Simulation summary

compound; case; functional; remark; result
C dangling bond (backed by three Si, a C adatom on the hollow site) with added H near the interface of SiO2 on the polar faces of 4H-SiC (model 3); 0.4 Å into the amorphous SiO2 from interface 1, the Si face, (0001), of 4H-SiC against SiO2; HSE; "one site in one model; one charge is only metastable; a lower structure may be missing; this method missed its lab check"; trap energy ET − EV for the 0/-1 transition, with EV of 4H-SiC 3.49 eV
C at an interstitial site near the interface between (0001)-oriented 4H-SiC and its Al₂O₃ overlayer; 1.1 Å into the amorphous Al2O3 from interface 1, the Si face, (0001), of 4H-SiC against Al2O3, bonded to 1 Al + 2 O at charge +2, bonded to 3 Al + 1 O at charge -2; TASK; "one site in one model; a metastable level in HSE06; includes a wider rearrangement of the stack; the defect moves or rebonds away from this site; not converged with the cell's size; its depth differs with its charge; the same calculation in HSE06 missed its lab check"; trap energy ET − EV for the -1/-2 transition, with EV of 4H-SiC 1.87 eV